DFT results

| Crystal | Symmetry | Method | Remark | Extinction coefficient at 193 nm |
|---|---|---|---|---|
| GeO2 | Ama2 | DFT-PBEsol | doubtful: two programs disagree under PBEsol | 0.654 |
| PoBiBr | P3m1 | rev-vdW-DF2 | - | 0.887 |
| CuCoRhF6 | P312 | DFT-PBEsol | doubtful: two programs disagree under PBEsol | 1.006 |
| trigonal InSbSSe2 | P3m1 | rev-vdW-DF2 | - | 1.586 |